Computed values

When Mo2VTaS6Se2 (Pm) is calculated with rev-vdW-DF2, the density of states N(E) averaged over approximately EF ± 0.4 eV is 0.393 states/eV per atom, the spin polarisation in the vicinity of the Fermi level is -6.84 %, the largest single-site spin moment (m_max) is 0.553 μB and the ΔE_mix vs. R3m TaMoS3Se and R3m VMoS3Se is 1.787 meV atom⁻¹. When uranium oxyselenide (P4/nmm) is calculated with PBEsol (remark: doubtful), the density of states N(E) averaged over approximately EF ± 0.4 eV is 1.735 states/eV per atom and the spin polarisation in the vicinity of the Fermi level is 92.65 %. When IrCs2ClBr5 (I4mm) is calculated with SCAN+rVV10, the density of states N(E) averaged over approximately EF ± 0.4 eV is 0.609 states/eV per atom, the spin polarisation in the vicinity of the Fermi level is -37.67 % and the largest single-site spin moment (m_max) is 0.605 μB. When a V_{Te} (q = 0) center in Sc3Sb2Te (P6_3/mmc) (48-atom cell) is calculated with HSE06, the density of states N(E) averaged over approximately EF ± 0.4 eV is 0.345 states/eV per atom. When a N_{i} (q = 0) center in In12AgMg3 (P4/mmm) (32-atom cell) is calculated with SCAN+rVV10, the density of states N(E) averaged over approximately EF ± 0.4 eV is 0.373 states/eV per atom. We ran HSE06 on a V_{Sr} (q = 0) center in CuAgSrGe2 (I-4m2) (25-atom cell) and found that its density of states N(E) averaged over approximately EF ± 0.4 eV is 0.332 states/eV per atom. We ran MS1 on a neutral S interstitial in Zr4SnS8 (R-3m) (26-atom cell) and found that its density of states N(E) averaged over approximately EF ± 0.4 eV is 0.379 states/eV per atom. We ran r2SCAN on an O_{i} (q = 0) center in AlSr (Cmcm) (32-atom cell) and found that its density of states N(E) averaged over approximately EF ± 0.4 eV is 0.631 states/eV per atom. When Co2IrTi3 (P4/mmm) is calculated with PBEsol, the density of states N(E) averaged over approximately EF ± 0.4 eV is 1.106 states/eV per atom, the spin polarisation in the vicinity of the Fermi level is 6.68 % and the largest single-site spin moment (m_max) is 0.783 μB. When an O_{i} (q = 0) center in ZnMo3 (Pm-3n) (32-atom cell) is calculated with vdW-DF2, the density of states N(E) averaged over approximately EF ± 0.4 eV is 0.688 states/eV per atom. We ran PBEsol on Zn substituting for In in Pd3InSn2 (C2/m) (1 in 6) and found that its density of states N(E) averaged over approximately EF ± 0.4 eV is 0.424 states/eV per atom. When Bi substituting for W in NbWTe4 (P-3m1) (1 in 6) is calculated with r²SCAN+rVV10+SOC, the density of states N(E) averaged over approximately EF ± 0.4 eV is 0.556 states/eV per atom. When a Mo_{Zr} (q = 0) center in MoZrHfN3 (P6_3mc) (48-atom cell) is calculated with PBEsol, the density of states N(E) averaged over approximately EF ± 0.4 eV is 0.468 states/eV per atom. We ran HSE06 on Pt3Hf2Mg2 (R3m) and found that its density of states N(E) averaged over approximately EF ± 0.4 eV is 0.192 states/eV per atom. We ran HSE06 on a Hf_{Zr} (q = 0) center (15-fold site) in Ga3Zr7Hf3Sb3 (P-62m) (32-atom cell) and found that its density of states N(E) averaged over approximately EF ± 0.4 eV is 0.431 states/eV per atom. We ran r2SCAN on CuCrTi3Te8 (R3m) and found that its density of states N(E) averaged over approximately EF ± 0.4 eV is 0.402 states/eV per atom, its spin polarisation in the vicinity of the Fermi level is 15.84 %, its largest single-site spin moment (m_max) is 3.222 μB and its ΔE_mix vs. F-43m Ti4CuTe8 and F-43m Cr4CuTe8 is -11.78 meV atom⁻¹. We ran PBEsol on a Ga_{Si} center (next to 3 C and 1 Si) in Ge2SiC (R3m) (25% Ga) and found that its density of states N(E) averaged over approximately EF ± 0.4 eV is 0.186 states/eV per atom. When ScIrO4 (P21/c) is calculated with PBEsol, the density of states N(E) averaged over approximately EF ± 0.4 eV is 0.575 states/eV per atom, the GH is 68.93 GPa, the E_Hill is 184.4 GPa, the Poisson's ratio from the Hill-averaged bulk and shear moduli is 0.337, the polycrystalline longitudinal sound velocity is 6.091 km/s and the aggregate shear-wave velocity VS is 3.017 km/s. We ran r2SCAN on InAuMg2 (P4/mmm) and found that its density of states N(E) averaged over approximately EF ± 0.4 eV is 0.323 states/eV per atom. When a W_{Mo} center in Mo4HfSc (F-43m) (1 in 16) is calculated with PBEsol, the density of states N(E) averaged over approximately EF ± 0.4 eV is 0.799 states/eV per atom. We ran r²SCAN+SOC on a P_{Te} center (site 1 of 4) in PtSTe (Pm) (1 in 8) and found that its density of states N(E) averaged over approximately EF ± 0.4 eV is 0.249 states/eV per atom. When Cu substituting for Mg (next to 9 In and 3 Mg) in Mg4In3 (P63/m) (1 in 16) is calculated with PBEsol, the density of states N(E) averaged over approximately EF ± 0.4 eV is 0.393 states/eV per atom. When a Cu_{Pd} center in Al3Pd2Ba (P6/mmm) (1 in 12) is calculated with HISS, the density of states N(E) averaged over approximately EF ± 0.4 eV is 0.495 states/eV per atom. We ran PBEsol on Co9Zr2Hf (R-3m) and found that its density of states N(E) averaged over approximately EF ± 0.4 eV is 1.496 states/eV per atom. When a Ta_{W} (q = 0) center in WTa2CN2 (P3m1) (24-atom cell) is calculated with HSE06, the density of states N(E) averaged over approximately EF ± 0.4 eV is 0.166 states/eV per atom. We ran r2SCAN on Au3Sr2 (Cmcm) and found that its density of states N(E) averaged over approximately EF ± 0.4 eV is 0.399 states/eV per atom. When a La_{Ir} (q = 0) center (site 3 of 3) in RhIr4La2Ge3 (P-4m2) (30-atom cell) is calculated with HSE06, the density of states N(E) averaged over approximately EF ± 0.4 eV is 0.420 states/eV per atom. When Cd substituting for Al in Ca2AlO4 (I4/mmm) (1 in 5) is calculated with HSE06, the density of states N(E) averaged over approximately EF ± 0.4 eV is 0.342 states/eV per atom. When HfZrI3BrCl2 (P1) is calculated with rev-vdW-DF2 (remark: doubtful), the density of states N(E) averaged over approximately EF ± 0.4 eV is 0.559 states/eV per atom and the ΔE_mix vs. C2 HfZrI4Cl2 and C2 HfZrBr4Cl2 is -0.605 meV atom⁻¹. We ran LDA on Cu2Ca3O4Br2 (I4/mmm) and found that its density of states N(E) averaged over approximately EF ± 0.4 eV is 0.150 states/eV per atom. We ran r2SCAN on a Re_{Mo} center (8-fold site) in Mo5Ge3C (P6_3/mcm) (1 in 20) and found that its density of states N(E) averaged over approximately EF ± 0.4 eV is 0.681 states/eV per atom. We ran LDA on AuBaO2 (P6_3/mmc) and found that its density of states N(E) averaged over approximately EF ± 0.4 eV is 1.099 states/eV per atom.